Simulation summary

We ran r2SCAN+rVV10 on polar Pca2₁ Hf<sub>0.5</sub>Zr<sub>0.5</sub>O<sub>2</sub> containing Tm on 18.8% of cation sites together with compensating O-site vacancies on 4.69% of O sites (stress-free, single Hf<sub>13</sub>Zr<sub>13</sub>Tm<sub>6</sub>O<sub>61</sub> special quasirandom structure, collective polarization reversal through the nonpolar tetragonal intermediate) (remark: not checked against measurements; the polar phase is strongly distorted; the tetragonal structure is distorted; the reversed state isn't stable) and found that its barrier to reach the tetragonal phase is 14.3 meV per formula unit.
When polar Pca2₁ ZrO<sub>2</sub> containing Ca on 6.25% of cation sites together with compensating O-site vacancies on 3.12% of O sites ((001) film, +2% biaxial strain, Zr<sub>30</sub>Ca<sub>2</sub>O<sub>62</sub> SQS cell, homogeneous polarization switching via the tetragonal phase) is calculated with r2SCAN+rVV10 (remark: not checked against measurements; the polar phase is strongly distorted; the tetragonal structure is distorted; the reversed state isn't stable), the barrier to reach the tetragonal phase is 8.2 meV per formula unit.